* TiVO4 (Pmc21), (110) surface, 10.4 Å film: r2SCAN meta-GGA ionization energy 5.68 eV
* Na2TlPO4 (I-42m), (100) surface, 11.2 Å film: PBEsol+D3(BJ) ionization energy 5.44 eV
* orthorhombic Cd3S2Te(010) slab (Fdd2), 19.2 Å thick film: r2SCAN meta-GGA ionization energy 5.93 eV
* monoclinic Sc2Ag2SnS6(010) slab (C2/m), 5.6 Å thick film: r2SCAN+rVV10 ionization energy 4.99 eV
* monoclinic Bi2InS4I(010) slab (C2/m), 5.9 Å thick film: HISS+SOC ionization energy 6.09 eV
* monoclinic Cs2CdAsH(010) slab (P2_1/m), 4.5 Å thick film: DFT-LDA ionization energy 3.09 eV
* trigonal Cd2SnS2Se(11-20) slab (P3m1), 7.9 Å thick film: WC ionization energy 4.59 eV
* monoclinic FeBi2SnO6(010) slab (P2_1/c), 12.0 Å thick film: PBEsol+U ionization energy 4.98 eV
* tetragonal BeCd2SeTe2(100) slab (I-4m2), 4.2 Å thick film: DFT (PBEsol) ionization energy 5.17 eV
* trigonal RbFeMo2O8(10-10) slab (P-3), 14.8 Å thick film: HSEsol (remark: not the ground state) ionization energy 6.47 eV
* monoclinic NbCuTe2(010) slab (P2_1/m), 5.7 Å thick film: HSE06 hybrid DFT ionization energy 4.94 eV
* hexagonal BeZn2STe2(10-10) slab (P6_3mc), 3.5 Å thick film: SOGGA ionization energy 5.10 eV
* trigonal ordered In0.25Ga0.75P0.75Sb0.25(11-20) slab (P3m1), 10.1 Å thick film: HISS+SOC ionization energy 5.31 eV
* 16H polytype of CdI2 (P63mc), sheet, 1 layer: rev-vdW-DF2 ionization energy 6.49 eV
* monoclinic HfSnS4 (C2/c), sheet, 1-layer: HLE17 ionization energy 8.36 eV
* cubic SrAuP(110) slab (P2_13), 9.3 Å thick film: HLE16 ionization energy 3.26 eV